Computed values

1. free-standing (001) slab of tetragonal (P42/nmc) HfO2 with 2 cation layers, indexing cell: 3.6 × 3.6 × 5.2 Å, adsorbates: none, symmetry: constrained: r²SCAN+rVV10 (remark: not checked against measurements; keeps its phase only while its symmetry is held) average bond length of 2-fold coordinated surface O 2.00 Å, average net atomic charge (Bader) of surface oxygen with 2 cation neighbors -1.29 e
2. polar o-phase (Pca21) Hf0.5Zr0.5O2 (111) film with 5 layers of metal ions and vacuum on both sides, polar axis c, Hf and Zr in alternate planes, at -3% biaxial strain, with 1 × (OH⁻ added on the positive face and H⁺ added on the negative face) per 43 Å² cell: r²SCAN+rVV10 (remark: not checked against measurements) mean cation–O bond length for 2-coordinate O on the negatively polarized surface 1.98 Å, average Bader charge of O bonded to 2 cations at the negative polar face -1.26 e, mean cation–O bond length for 3-coordinate O on the negatively polarized surface 2.12 Å, average Bader charge of O bonded to 3 cations at the negative polar face -1.33 e, mean cation–O bond length for 4-coordinate O on the negatively polarized surface 2.16 Å, average Bader charge of O bonded to 4 cations at the negative polar face -1.33 e
3. free-standing (100) slab of monoclinic (P21/c) ZrO2 with 3 cation layers, clean slab: r²SCAN+rVV10 (remark: not checked against measurements) average M–O_2c bond length at the higher-vacuum-level surface 1.98 Å, Bader charge averaged over O atoms bound to 2 cations on the face of higher vacuum level -1.21 e, average M–O_4c bond length at the higher-vacuum-level surface 2.27 Å, Bader charge averaged over O atoms bound to 4 cations on the face of higher vacuum level -1.38 e